Computed values

| Formula | Space group | System | Functional | Remark | Barrier to splitting adsorbed NH3 in r2SCAN [eV] | Transition-state energy for splitting NH3 in r2SCAN [eV] | Energy of NH3's fragments side by side in r2SCAN [eV] |
|---|---|---|---|---|---|---|---|
| LaNiAl2 | Cmcm | (010) surface | DFT-r2SCAN | on (010), nearest to Al and La | 0.67 | -0.18 | -2.09 |
| ThCuSb2 | P4/nmm, no. 129 | (112) surface | DFT-r2SCAN | on (112), nearest to Cu and Th | 0.89 | -0.35 | -1.65 |